{"compound": "Gd-doped antipolar orthorhombic Pbca HfO2 with 12.5% Gd on the cation sites and 3.12% charge-compensating O vacancies on the O sites", "system": "zero pressure, one Hf28Gd4O62 SQS", "method": "r2SCAN", "remark": "not checked against measurements", "energy relative to the polar Pca21 phase [meV per formula unit]": -2.0}
{"compound": "gaseous SnH2(SiH3)⁺", "system": "cation of: dihydrido(silyl)tin", "method": "ωB97M-V//ωB97X-D3(BJ)", "ground-state spin multiplicity": 1}
{"compound": "bare W(110) slab", "system": "reaction Hf(NMe2)4 → Hf(NMe2)3* + NMe2* (Hf(NMe2)4 = tetrakis(dimethylamido)hafnium) at a full inhibitor layer of isopropanol (bound by iPrOH → C3H7O* + ½ H2; 4.0 per nm²), 1.48 nm² of surface per supercell", "method": "r²SCAN+rVV10", "remark": "not checked against measurements", "reaction energy (from the separated reactants to the adsorbed products) [eV]": 1.43}
{"compound": "tetragonal (P42/nmc) HfO2:Fe with Fe at a cation-site fraction of 12.5% and compensating V_O at an O-site fraction of 3.12%", "system": "zero pressure, one Hf28Fe4O62 SQS", "method": "LDA", "remark": "not checked against measurements; the tetragonal cell is distorted, and is tetragonal only on average", "theoretical band gap (counting any defect levels) [eV]": 0.4}